Simulation summary

formula, space group, method, remark, result
triclinic C₁₅H₈ClNO₂, P-1, r2SCAN+rVV10 shifted to the HSE06 gap, -, refractive index at 589 nm for light polarized at 31° to b 1.56; refractive index at 589 nm in a direction 34° from the a axis 2.10; refractive index n for 589 nm light polarised at 48° to the c axis 2.45
hexagonal ordered Hf₂In₀.₅Ga₀.₅C, P-6m2, r2SCAN, "metallic, and in good metals electrons carry most of the heat", "κe (Wiedemann–Franz, 300 K) 46 W m-1 K-1; bulk modulus divided by modulus of rigidity 1.37; longitudinal sound velocity 5.02 km/s; shear sound velocity 3.05 km/s; average acoustic velocity 3.37 km/s; θD 391 K; lower limit of lattice thermal conductivity 0.94 W m-1 K-1"
monoclinic CaS₄Sr₂Y, P2/m, r2SCAN, -, avg. Bader vol. (Sr) 18.6 Å3; avg. Bader vol. (Ca) 13.4 Å3; avg. Bader vol. (Y) 15.6 Å3; avg. Bader vol. (S) 32.2 Å3
orthorhombic Ir₅Ni, Pmmn, r2SCAN, -, volume per atom 14 Å³/atom
hexagonal Ga₂Pd₃Y, P6/mmm, r2SCAN, -, yttrium 4d occupation number per atom 1.8; normalized first moment of the occupied Y 4d projected density of states about EF -2.66 eV; palladium 4d occupation number per atom 9.2; normalized first moment of the occupied Pd 4d projected density of states about EF -3.70 eV; gallium 4s occupation number per atom 1.1; normalized first moment of the occupied Ga 4s projected density of states about EF -7.25 eV
rhombohedral O₂₅P₆Sn₅, R-3, r2SCAN + spin-orbit coupling, -, valence-band spin splitting 0.00 meV; VB spin-splitting coefficient α 0.00 eV Å; energy separation of the spin-split conduction bands 0.00 meV; spin-splitting parameter α of the conduction band 0.00 eV Å
tetragonal ordered Hf₀.₅Zr₁.₅Zn, P4/mmm, r2SCAN, -, formation enthalpy -0.2 eV/atom
monoclinic Cu₄GeS₄, P2₁/c, r2SCAN + spin-orbit coupling, -, r2SCAN band gap with spin-orbit coupling 0.54 eV
monoclinic AgLa₂OP₂, C2/m, r2SCAN shifted to the HSE06 gap, -, calculated absorption threshold measured from the band-gap energy 0.40 eV; direct absorption edge (α = 10 μm⁻¹) 1.97 eV; α_dir(589 nm) 18 per μm; ideal solar conversion efficiency of a 0.5 micron thick PV cell without phonon-assisted absorption 14.8 %
tetragonal BaMnS₅Y₂, I4/mcm, r2SCAN, -, calculated bandgap 1.6 eV
cubic ordered Hf₀.₅Ti₀.₅Fe, Fm-3m, r2SCAN, -, bare plasma frequency ωpl 2.72 eV; √⟨v_F²⟩ 5.01 ×10⁵ m/s; figure of merit ρ0λ 35.0 ×10⁻¹⁶ Ω m²
tetragonal Ag₄AuO₄, I4/m, r2SCAN, -, ε2 at 3 eV excluding the intraband (Drude) term 8.3; ε2 at 5 eV excluding the intraband (Drude) term 3.1
Ba2InUO6, I4/m, r2SCAN+U, -, average QTAIM charge of Ba 1.59 e; average QTAIM charge of In 1.96 e; average QTAIM charge of U 2.75 e; average QTAIM charge of O -1.32 e
(NH3OH)2TiF6·2H2O, P21/c, HSE06, -, calculated bandgap 5.9 eV
rhombohedral Ir₂La₄Te, R-3m, r2SCAN+rVV10, -, lanthanum 5d occupation number per atom 2.0; normalized first moment of the occupied La 5d projected density of states about EF -2.42 eV; lanthanum 4f occupation number per atom 0.2; normalized first moment of the occupied La 4f projected density of states about EF -2.22 eV; iridium 5d occupation number per atom 8.0; normalized first moment of the occupied Ir 5d projected density of states about EF -2.58 eV
triclinic C₇H₄N₂F₂, P-1, r2SCAN+rVV10, -, electron effective mass at 5° from the c axis 4.6 m_0; conduction-band effective mass at 31° from [110] 9.6 m_0; conduction-band effective mass at 8° from [1−10] 24 m_0
monoclinic Co₂Mg₃Y₄, P2/m, r2SCAN, -, total magnetic moment per atom 0.0 μ_B/atom
Mg8PdZn2, C2/m, r2SCAN, -, elastic stiffness constant C46 1.8 GPa
tetragonal B₂Mn₂NiRh₅, P4/mbm, r2SCAN, -, formation enthalpy -0.4 eV/atom
monoclinic MnMoP, P2₁/m, r2SCAN, -, total magnetic moment per atom 0.0 μ_B/atom
orthorhombic Am₂GaO₇Sb, Imma, r2SCAN, -, avg. Bader vol. (Ga) 7.5 Å3; avg. Bader vol. (Am) 17.1 Å3; avg. Bader vol. (Sb) 9.1 Å3; avg. Bader vol. (O) 12.7 Å3
orthorhombic B₂C₂Mg, Pnnm, r2SCAN shifted to the HSE06 gap, -, static refractive index n(0) 2.68; optical dielectric constant 7.17; n(589 nm) 2.96; Δn(λ → ∞) 0.504; Δn(589 nm) 0.719; direct absorption edge (α = 1 μm⁻¹) 2.64 eV
La2ZrPt4Ge3, P-4m2, r2SCAN, -, mean interband ε″ (800–2500 nm) 30
K2ZnCl4, Pnma, r2SCAN+rVV10, -, potassium 3p occupation number per atom 6.0; VBM-referenced center of mass of the occupied K 3p partial DOS -11.50 eV; zinc 3d occupation number per atom 10; VBM-referenced center of mass of the occupied Zn 3d partial DOS -4.85 eV; chlorine 3p occupation number per atom 5.7; VBM-referenced center of mass of the occupied Cl 3p partial DOS -1.22 eV